Computed values

PET-OMat-S (machine-learned potential) gives ZnSiN2 [#156] a G_VRH of 89.94 GPa, a Young's modulus (Voigt–Reuss–Hill average) of 227.6 GPa, a C11 of 291.2 GPa, a C12 of 109.7 GPa, a C13 of 75.29 GPa and a C33 of 352.2 GPa.